Simulation summary

Compound & Symmetry & Case & Theory & Remark & Result \\
\hline
NH(a) → H(a) + N(a) dissociation step on the Ir(111) facet & - & - & RPBE//rev-vdW-DF2 & - & energy barrier for the surface reaction from the adsorbed initial state 1.20 eV \\
bare Ru(0001) slab & - & reaction RuO4 → RuO3* + O* at a full inhibitor layer of bis(dimethylamino)dimethylsilane (bound by SiMe2(NMe2)2 → SiC6H17N2* + ½ H2; 1.9 per nm²), less one molecule per cell,, cell footprint 1.57 nm² & rev-vdW-DF2//r2SCAN+rVV10 & not checked against measurements; an unconfirmed saddle & E$_{TS}$ − E(separated reactants) -4.99 eV; E$_{TS}$(inhibited) − E$_{TS}$(uninhibited), each at its best site -0.45 eV \\
titanium monosilicide & Pnma & substitutional Ti on the Si sublattice paired with a single Si vacancy & PBEsol + transition-state theory with r2SCAN vibrations & the same calculation in r2SCAN missed its lab check on diffusion in compounds; a lower path may exist & log₁₀ of the defect's own diffusivity parallel to a (cm²/s, not multiplied by defect concentration) at 300 °C -27.0 \\
Al-terminated Al$_{3}$Ta(110) with one Ta atom 1.3 Å below the surface replaced by Sn & - & tin relaxes away from the ideal site & RPBE on rescaled rev-vdW-DF2 geometries & the same calculation in rev-vdW-DF2 missed its lab check on pure metals & substitution energy referenced to solid α-Sn and solid Ta 1.63 eV; E$_{seg}$ (vs. equivalent site 4.0 Å deep, negative when this site is preferred) -1.14 eV \\
amorphous In-Ga-Zn oxide (In:Ga:Zn = 1:1:2) & - & In atom (bonded to 5 O; to 6 O without the defect; 3.92 Å from the defect) at interstitial H (charge -1; as H on metal; nearest metals Ga at 1.6 Å, Zn at 2.1 Å, Zn at 3.0 Å, In at 3.2 Å and Zn at 3.3 Å) & LAK on r2SCAN geometries & such values missed their lab check, which had only other elements; a learned potential made the glass; usually not the lowest form at this charge; includes a lasting rearrangement of the glass & C_Q(¹¹⁵In) 306 MHz \\
the first intermediate in the aqueous cleavage of the Si-O bond of Si(OH)3-OSi(OH)3 (a cluster model of SiO2) by water (helped by NH4⁺) & - & 3 further explicit waters, etchant at 1 mol/L, associative path; at this point: adduct & ωB97M-V/SMD//B3LYP-D4 & - & Wiberg bond order (WBO) of the silicon–oxygen bond to the leaving group 0.68; intrinsic atomic orbital partial charge on the central silicon atom 1.89 e; IAO-derived partial atomic charge on the O being displaced -1.02 e \\
4H-silicon carbide & P6$_{3}$mc & F$_{i}$, 4H polytype, charge -1, atom: C with 4 Si at 1.84 to 1.94 Å and 1 F at 2.29 Å, 2.3 Å from the defect & DFT-r2SCAN & - & C Bader charge q (ground state) -2.70 e; Δq$_{Bader}$(C) relative to the pristine bulk 0.03 e \\
otherwise H-terminated Si(001)-(2×1) & - & reaction SnH3* → SnH* + H2(g) (elimination from an adsorbed fragment; the group's H leaves with one of its own H atoms) at the two atoms of one dimer (Ge-SnH3 and Ge-H), cell cross-section 2.36 nm² parallel to the surface & transition-state theory on ωB97M-V//r2SCAN+rVV10 with a CCSD(T) cluster correction & not checked against measurements; a higher saddle may lie on the way; the surface rearranged as it relaxed & log10 of the rate constant in s⁻¹ at 400 °C 2.2; log10 of the rate constant in s⁻¹ at 600 °C 4.6; log10 of the rate constant in s⁻¹ at 800 °C 6.1; log10 of the rate constant in s⁻¹ at 1000 °C 7.2 \\
gas-phase dissociative ionization e⁻ + HfH(vinyl)3 → HfH(vinyl)2 + C2H3⁺ + 2 e⁻ & - & - & r2SCAN-D4//ωB97X-D3(BJ) & not checked against measurements & thermodynamic threshold energy at 0 K 12.31 eV \\
Si(111) covered by 1 ML H (one per top Si atom) & - & etch step (*Si)SiCl3 + Cl2(g) → *SiCl + SiCl4(g) (Cl2 breaking the last Si-Si back bond), simulation cell with a 1.15 nm² cross-section parallel to the surface & transition-state theory on HSE06-D3(BJ)//r2SCAN+rVV10 with a ωB97M-V cluster correction & r2SCAN+rVV10 missed its lab check on barriers; a lower path may exist & log10 r (r in s⁻¹ per free site) from the gas phase at 1 Torr, 25 °C -22.3; log10 r (r in s⁻¹ per free site) from the gas phase at 1 Torr, 250 °C -11.7; log10 r (r in s⁻¹ per free site) from the gas phase at 1 Torr, 600 °C -5.9; log10 of the first-order rate constant in s⁻¹ for reaction of the adsorbed reactant at 25 °C -16.4; log10 of the first-order rate constant in s⁻¹ for reaction of the adsorbed reactant at 250 °C -4.2; log10 of the first-order rate constant in s⁻¹ for reaction of the adsorbed reactant at 600 °C 2.3 \\
the gas-phase dissociative ionization e⁻ + APTES → Si(OEt)3⁺ + NH2CH2CH2CH2 + 2 e⁻ & - & parent molecule: (3-aminopropyl)triethoxysilane & r2SCAN-D4//ωB97X-D3(BJ) & not checked against measurements & thermodynamic threshold energy at 0 K 9.57 eV \\
NiAl & Pm-3m & free-standing 3.04 nm thick (110) film, 15 atomic layers, with 8.6 O atoms/nm² adsorbed in an ordered layer on the top face & PBEsol on rescaled r2SCAN geometries & this method missed its lab check on elements' work functions & WF (avg. of top and bottom faces) 5.24 eV \\
amorphous indium gallium zinc oxide with an atomic ratio of In:Ga:Zn = 5:1:3 & - & O atom (bonded to 4 In; 2.56 Å from the defect) at an O vacancy (charge 0; the missing O was bonded to 2 In and 2 Zn; nearest metals In at 1.4 Å, Zn at 1.8 Å, Zn at 2.6 Å, In at 2.6 Å and Zn at 3.1 Å) & HSE06 on r2SCAN geometries & such values missed their lab check; a learned potential made the glass & ¹⁷O NMR quadrupolar coupling parameter C_Q 4.79 MHz \\
a-TiO$_{2}$ (4.1 OH/nm²) & - & reaction O-H* + Hf(MeCp)2Me2 → O-Hf(MeCp)2Me* + CH4 (Hf(MeCp)2Me2 = dimethylbis(methylcyclopentadienyl)hafnium), cell footprint 1.46 nm² & r2SCAN+rVV10 & not checked against measurements; one patch of a glass that a learned potential made & ΔE, separated reactants → adsorbed products -3.16 eV; reaction energy from the separated reactants to the separated products -2.87 eV; desorption energy of the gaseous by-product 0.29 eV \\
TiN(001)/a-ZrO$_{2}$/TiN(001) stack with 5.2 extra O atoms per nm² & - & Ti atom (bonded to 2 O at 1.92 to 2.00 Å and 4 N at 2.10 to 2.29 Å; 0.6 Å outside the electrode's outer plane) in a stack & LAK ΔSCF on r2SCAN geometries & atoms' shifts narrowly missed their lab check; one small model of the interface & Ti 2p3/2 core-electron binding energy (CEBE) from the Fermi level, with one-line calibration to experiment 456.24 eV; XPS binding-energy shift of Ti 2p referenced to the average line in the electrode's interior 1.28 eV \\
gas-phase dissociative ionization e⁻ + TiCp(OH)2 → TiCp(OH) + OH⁺ + 2 e⁻ & - & - & ωB97M-V//ωB97X-D3(BJ) & not checked against measurements & thermodynamic threshold energy at 0 K 17.79 eV \\
dried amorphous SiO2, with strained, exposed Si and 1.4 free OH per nm² & - & C atom (bonded to 3 H and N; one of 4 alike) of intact adsorbed SiMe2(NMe2)2, coverage 0.69 per nm² & r2SCAN ΔSCF on r2SCAN+rVV10 geometries & not checked against measurements; one small patch, and a learned potential made the glass; the surface is metastable, as it has a lower form & C 1s BE shift referenced to C attached to 3 H and one N in BDMADMS vapor 0.86 eV; C 1s XPS binding energy shift due to initial-state effects, relative to C attached to 3 H and N in bis(dimethylamino)dimethylsilane (BDMADMS) vapor 1.71 eV; final-state contribution to the C 1s binding-energy shift relative to C bonded to 3 H and N in gas-phase SiMe2(NMe2)2 -0.85 eV \\
NH$_{3}$-facilitated water attack on cluster-modeled GaP (Ga(OH)$_{2}$(H$_{2}$O)-PH$_{2}$) with Ga-P bond rupture in an aqueous medium & - & microsolvated by 3 additional H2O, c(etchant) = 1 mol/L, bond hydrolysis & ωB97M-V/SMD//B3LYP-D4 & this method missed its lab check; includes the metal's uptake of water; the metal may hold too few waters & E$_{el}$(reactant complex) − E$_{el}$(separated reactants) -97.6 kJ/mol; electronic energy of the first transition state relative to the separated reactants (H transfer) 1.5 kJ/mol; electronic energy of the intermediate relative to the separated reactants (with the bond whole and no new group other than water on the metal) -45.1 kJ/mol; electronic energy of TS2 (Ga-P bond cleavage and H transfer) relative to the separated reactants -45.6 kJ/mol; electronic energy of the product complex relative to the isolated reactants -89.8 kJ/mol \\
a-InGaZnO$_{4}$ at a low density of 5.24 g/cm³ & - & O atom (bonded to 1 In, 1 Ga and 2 Zn at 1.98 to 2.27 Å), defect-free quenched configuration #1 & DFT-r2SCAN & such values missed their lab check; a learned potential made the glass & ¹⁷O NMR quadrupolar coupling parameter C_Q -4.29 MHz; η$_{Q}$ 0.43 \\
Al$_{2}$Ca & Fd$\bar{3}$m & Al$_{Ca}$ & r2SCAN + dilute-defect thermodynamics with r2SCAN vibrations & not checked against measurements & log₁₀ of the thermal-equilibrium defect concentration per lattice site at 400 °C at exact stoichiometry -9.5; log10 of the equilibrium defect concentration per lattice site at 400 °C with 0.2 at.% excess Al -2.7; log10 of the equilibrium defect concentration per lattice site at 400 °C with 0.2 at.% excess Ca -19.1 \\
gaseous ReO3(OH) & - & name: hydroxotrioxorhenium & r2SCAN-D4//ωB97X-D3(BJ) & not checked against measurements & first vertical ionization energy 11.72 eV; IE_ad 11.44 eV; vertical electron affinity 0.78 eV; adiabatic electron affinity (EA_a) 1.45 eV; anion VDE 2.28 eV \\
orthorhombic Pca2₁ Hf$_{0.5}$Zr$_{0.5}$O$_{2}$ & - & (101) film with ε$_{xx}$ = ε$_{yy}$ = -3% in the film plane, one quasirandom Hf$_{16}$Zr$_{16}$O$_{64}$ supercell, monodomain, index 1 for the long axis, index 3 for the polarization direction relative to fluorite & DFT (LDA) & not checked against measurements & stiffness coefficient C44 99 GPa; stiffness coefficient C55 109 GPa; stiffness coefficient C66 154 GPa \\
Mo3Si & Pm-3n & Mo vacancy & LAK + defect scattering theory & not checked against measurements & specific residual resistivity (dilute limit) 21.3 μΩ cm per at.% \\
asymmetric 27.8° grain boundary (2 -8 7)/(-10 4 1) (Σ13) in bcc W & - & - & DFT-r2SCAN & - & circumradius of the largest empty Delaunay sphere through the nuclei 2.14 Å \\